[r²SCAN+rVV10] In3AsSe3 (Pmn21): incompressibility = 32 GPa
[DFT (r2SCAN)] YCoSn2 (No. 63): incompressibility = 87 GPa